DFT results

At the GFN1-xTB (tight binding) level, MoSSe in P-6m2 (-2.4% biaxial strain in the (0001) plane) (remark: doubtful: it relaxed to a cell whose proportions differ from the given one's by over 8%) shows an atomic volume of 18.2 A^3/atom.
At the PET-MAD-S 1.6 (machine-learned potential) level, trigonal WTiN in P31m, #157 shows a second-order elastic constant C44 of 123.5 GPa.
At the r2SCAN level, cubic PtMg₂Li in Fm3̄m, #225 shows an average DOS within approximately ±0.2 eV of the Fermi level of 0.352 states/eV per atom and a ⟨v_F⟩ of 8.576 10⁵ m/s.
According to MEAM (force field), Fe3Co5 in Pmm2 (+1.6% biaxial strain in the (010) plane, other dimensions held) has a strain energy of 10.67 meV/atom and a mean in-plane stress σ_∥ (positive = tensile) of 8.111 GPa.